* pristine InP (110) facet, surface In atom (bonded to 3 P, and to O of the adsorbate; 0.5 Å below the adsorbate-free surface's top heavy atom) beside intact adsorbed acetylacetone (enol), surface coverage 0.68 nm⁻²: r2SCAN+rVV10 min. In-P bond distance 2.53 Å, largest bonded In–P distance 2.54 Å, In(surface)-O(adsorbate) bond distance 2.31 Å